Computed values

r²SCAN+rVV10 predicts that Zr2Mn2Co2SnPb (space group Pmn21) (periodic 2/2 multilayer) has a density of states within about 0.4 eV of the Fermi energy of 0.765 states/eV per atom, a spin polarization ratio near the Fermi energy of -68.52 % and a highest spin magnetic moment among all atomic sites of 3.654 Bohr magnetons.

DFT (PBEsol) gives Ir2Co2SiGe (space group P4mm) (1 + 1 superlattice) a volume of 12.6 Å3/atom.

r²SCAN+D3(BJ) predicts that a sheet of Sb2S2Te (two layers, parallel, S over S) has an E_vac − E_VBM of 5.94 eV.

AM05 predicts that HfTaSi (space group Pnma) has a volume of 17.1 Å3/atom.

r2SCAN meta-GGA gives HfFeIr2Co2AlGa (space group Pm) (periodic 2/2 multilayer) a calculated band-gap energy of 0.00 eV.

DFT (PBEsol) predicts that MnP-type PtSi has a density of states within about 0.4 eV of the Fermi energy of 0.239 states/eV per atom.

DFT-LDA predicts that MnCuCo4Sn2 (space group P4/mmm) (periodic 1/1 multilayer) has a density of states within about 0.4 eV of the Fermi energy of 1.038 states/eV per atom, a spin polarization ratio near the Fermi energy of 4.82 % and a highest spin magnetic moment among all atomic sites of 2.656 Bohr magnetons.

r²SCAN+rVV10 predicts that Sr3Pb3Sn2O2 (space group R-3m) (1 + 1 superlattice) (remark: doubtful: it includes the strain energy of another functional's geometry) has a heat of formation of -1.10 eV atom⁻¹.